Simulation summary

Task: estimate the r2SCAN meta-GGA result for tetragonal Al4 Sc5 Y1 (space group No. 123).
Answer: energy width ΔE of the hyperbolic window 0.00 eV and absorptive part ε2 of the interband dielectric function averaged from 800 to 2500 nm 34

Q: What does r2SCAN meta-GGA give for Li2Sr3Tl (space group P-3m1)?
A: The ε2 at 0.5 eV excluding the intraband (Drude) term is 73, the ε2 at 0.75 eV excluding the intraband (Drude) term is 35, the ε2 at 1 eV excluding the intraband (Drude) term is 18, the ε2 at 1.25 eV excluding the intraband (Drude) term is 12, the ε2 at 1.5 eV excluding the intraband (Drude) term is 10 and the ε2 at 2 eV excluding the intraband (Drude) term is 9.7.